First-principles data

Task: estimate the LAK on r²SCAN geometries result for an O atom (bonded to 1 In, 1 Ga and 1 Zn; 3.18 Å from the defect) at interstitial H (charge -1; as a hydroxyl; nearest metals Ga at 2.6 Å, In at 2.7 Å, In at 2.8 Å, In at 3.0 Å and In at 3.4 Å) in In-Ga-Zn oxide (amorphous, 3:2:1 metal atomic ratio) (remark: such values missed their lab check; a learned potential made the glass; it may ionize in a larger cell; metals trap two of the electrons, and in HSE06 such forms are almost never as stable as charge +1).
Answer: ¹⁷O quadrupolar coupling constant C_Q 4.39 MHz

Task: estimate the B3LYP-D4/C-PCM result for the fourth intermediate in the aqueous cleavage of the Si-N bond of SiF3-NHSi(CH3)3 (a cluster model of SiCN) by water (helped by H3PO4) (3 further explicit waters, etchant at 1 mol/L, associative path; at this point: adduct).
Answer: distance between the central Si and the leaving N 1.831 Å, interatomic distance between Si and O in the new bond 1.653 Å and angle θ between the newly formed bond and the bond to the leaving group (LG) 119 deg

Q: What does PBEsol ΔSCF on r²SCAN geometries give for Cd on Ga's site next to O on P's site in zinc-blende GaP (space group F-43m) (charge 0, atom: O with 3 Ga at 2.06 Å and 1 Cd at 2.59 Å, part of the defect) (remark: such values missed their lab check; one k-point can split like atoms by about 0.3 eV)?
A: The O 1s core-level binding energy shift relative to substitutional O on the P site in charge state +1 is -0.11 eV.

Q: What does DD-PBE0 on HSE06 geometries give for a complex of Ge replacing Al and Zn replacing Al in alpha-Al₂O₃ (charge +1, spin 1/2, about C1 symmetry, nucleus: Ge with 6 O at 1.81 to 1.96 Å, part of the defect, 3.22 Å from the atom with the most spin) (remark: the isotropic part lacks core polarization)?
A: The ⁷³Ge Fermi contact hyperfine interaction is 1.28 MHz and the anisotropic ⁷³Ge hyperfine coupling constant b (A∥ = a + 2b) is -0.04 MHz.

Q: What does r²SCAN+rVV10 give for the etch step (*Ge)2(*GeI)GeI + Br(g) → (*Ge)2GeIBr + *GeI• (Br• breaking the Ge-Ge dimer bond) on germanium (100)-(2×1) with a single iodine on each dimer atom (periodic surface cell, 1.28 nm² in area) (remark: a ligand bridges two atoms, which the equation doesn't show; its electronic state is in doubt)?
A: The new germanium–bromine bond length in the product is 2.31 Å.

Task: estimate the PBEsol on HSE06 geometries result for Mn replacing Zr in m-ZrO₂ (charge +2, spin 1/2, about C1 symmetry, nucleus: Mn with 6 O at 1.84 to 2.00 Å, part of the defect and with the most spin) (remark: not checked against measurements; the ground state is unsure; may be spin-contaminated).
Answer: nuclear quadrupole coupling constant of ⁵⁵Mn 24.6 MHz

Task: estimate the HSE06 result for Bi replacing B in cubic BAs (most favourable atomic arrangement for each defect charge) (remark: not checked against measurements).
Answer: charge-state transition level (2+/+) referenced to the VBM 0.60 eV, ∂(ε(+2/+1) − E_VBM)/∂P 1 meV/GPa and pressure coefficient of the (+2/+1) transition level relative to the conduction band, as depth below the CBM -7 meV/GPa

Task: estimate the transition-state theory with Eckart tunneling on ωB97M-V//ωB97X-D3(BJ) result for the gas-phase silylation Cu(acac)2 + SiHCl₃ → Cu(SiCl₃)(acac) + Hacac, with Hacac as the enol form of acetylacetone (Hacac: acetylacetone (enol), acac: acetylacetonate) (remark: not checked against measurements).
Answer: log10(k∞/cm³ molecule⁻¹ s⁻¹) at 100 °C -33.2, log10(k∞/cm³ molecule⁻¹ s⁻¹) at 200 °C -29.4, log10(k∞/cm³ molecule⁻¹ s⁻¹) at 300 °C -26.9 and log10(k∞/cm³ molecule⁻¹ s⁻¹) at 400 °C -25.1